Calculated properties

GaTaO4 [C2/m], (100) surface, 18.0 Å film by DFT (PBEsol) -> ionization potential 4.66 eV
monoclinic TlCuBiCl6 (100) surface [C2], 13.8-Å-thick slab by DFT (r2SCAN) -> ionization potential 6.98 eV
rhombohedral ordered ZnS0.25Se0.5Te0.25 (11-20) surface [R3m], 6.0-Å-thick slab by r2SCAN+D3(BJ) -> ionization potential 5.81 eV
pyrite-type PbO2 (110) surface, 7.6-Å-thick slab by HSE12s -> ionization potential 8.24 eV
monoclinic ordered TlBr0.8I0.2 (110) surface [C2/m], 8.9-Å-thick slab by DFT (PBEsol) -> ionization potential 5.37 eV
ordered HfS0.5Se1.5, v_Hf[0] center (site 3 of 3) in a sheet, 36-atom supercell by HSE12 (remark: doubtful) -> ionization potential 6.31 eV
corundum-type In2O3 (11-20) surface, 8.3-Å-thick slab by DFT (PBEsol) -> ionization potential 6.65 eV [lab value: In2O3 (Ia-3): ionisation energy 8.15 eV]
tetragonal NbAsO5 (100) surface [P4/n], 13.2-Å-thick slab by hybrid DFT (HSE06) -> ionization potential 9.04 eV